Computed values

Crystal, System, Method, Remark, Result
amorphous In-Ga-Zn oxide (In:Ga:Zn = 1:1:4), "In atom (bonded to 6 O; 3.44 Å from the defect) at interstitial H (charge +1; as a hydroxyl; nearest metals Zn at 2.4 Å, Zn at 2.4 Å, Zn at 2.5 Å, Zn at 2.7 Å and Zn at 2.8 Å)", HSE06 on r2SCAN geometries, "such values missed their lab check, which had only other elements; a learned potential made the glass", ¹¹⁵In nuclear quadrupole coupling constant (C_Q) 161 MHz
"In-Ga-Zn oxide (amorphous, 2:1:1 metal atomic ratio)", "In atom (bonded to 5 O at 2.08 to 2.20 Å), defect-free, quenched sample 6", r2SCAN, "such values missed their lab check, which had only other elements; a learned potential made the glass", ¹¹⁵In nuclear quadrupole coupling constant (C_Q) 74 MHz; EFG asymmetry parameter η 0.77